First-principles data

crystal; symmetry; system; experimental value; theory; calculated band gap [eV]
Cd5Mg3Te8; #38; Amm2 order with 54% unlike pairs; -; HSE06@PBE; 1.86
wurtzite InN; P63mc; -; band gap = 0.69 eV; B3LYP; 1.10
Ir5Ru3; #38; +2.4% biaxial strain in the (001) plane, other dimensions held; -; LAK; 0.00
Hf5Se6Te4; #156; -; -; HSE06 hybrid DFT; 0.00
WTi3Si8; #38; -; -; SCAN; 0.00
R-diniobium pentoxide; -; +2% uniaxial strain along [100]; unstrained Nb2O5 (phase not stated): band gap = 3.4 eV (approximate); DFT (PBE); 2.13
Cu3PS4 (copper(I) tetrathiophosphate); #6; -1.6% biaxial strain in the (001) plane; -; DFT-LDA; 0.00
SiGeO4; #65; -; -; GW (G0W0 from PBEsol); 5.57
MoSeTe; -; sheet; -; DFT-LDA; 1.27
BiSbSeTe2; #8; -2% biaxial strain in the (001) plane; -; r2SCAN0; 1.00
GeSi3O8; Cmmm; -; -; revPBE; 3.83
AlInAsSb; #6; +2.25% uniaxial strain along [100]; -; PBE+D3; 0.00
Ge3TiO8; P2/m; -; -; SCAN; 1.80
Ti2N2FBr; #25; -; -; r2SCAN meta-GGA; 0.98
AgGdCs2Cl6; #225; -; -; DFT (PBEsol); 1.93
Mo2SeTe3; #156; -; -; HSE03; 0.48